First-principles data

r²SCAN predicts that titanium chromium silicide (Ti₂Cr₃Si) [P6₃/mmc, no. 194] has a formation energy of -0.2 eV per atom.

r²SCAN gives intermetallic Ti₂Ir [I4/mmm, no. 139] a formation energy of -0.8 eV per atom.

r²SCAN gives intermetallic Cr₂Zn₉Ga₃ [P-3m1, no. 164] a formation energy of 0.0 eV per atom.

r²SCAN+rVV10 predicts that Ba2UPuS6 [P21/c] has a formation energy of -2.1 eV per atom.